{"compound": "HfZr3Rh4Cu4Zn4", "space_group": "No. 23", "method": "r2SCAN", "mean separation ⟨d⟩ between zirconium and its 12 closest neighbors [Å]": 2.778}
{"compound": "Zr5Sc3Si", "space_group": "Fmm2", "method": "r2SCAN", "mean separation ⟨d⟩ between zirconium and its 12 closest neighbors [Å]": 3.151}